DFT results

compound; space group; functional; result
monoclinic CaUMo4O16; P2/c, No. 13; r2SCAN; "electron density of states mass 43 m_e; effective density of conduction states at 300 K 7.1e+21 per cm³; distance to the next conduction band 0.00 eV; hole mass 2.4 m_e; hole density of states mass 3.8 m_e; effective density of valence states at 300 K 1.8e+20 per cm³"
monoclinic CsTlNiBr4; P2_1/m, No. 11; r2SCAN+U+rVV10; "electron density of states mass 15 m_e; effective density of conduction states at 300 K 1.5e+21 per cm³; distance to the next conduction band of its spin 0.01 eV; hole mass 1.4 m_e; hole density of states mass 1.6 m_e; effective density of valence states at 300 K 5e+19 per cm³"
C16H14O7; P-1; r2SCAN+rVV10; "electron density of states mass 11 m_e; effective density of conduction states at 300 K 9.6e+20 per cm³; distance to the next conduction band 0.06 eV; hole mass 12 m_e; hole density of states mass 11 m_e; effective density of valence states at 300 K 8.9e+20 per cm³"
BeIn2Cl4; I-42m; r2SCAN+rVV10; "electron density of states mass 0.22 m_e; effective density of conduction states at 300 K 2.6e+18 per cm³; distance to the next conduction band 2.42 eV; hole mass 0.086 m_e; hole density of states mass 0.55 m_e; effective density of valence states at 300 K 1e+19 per cm³"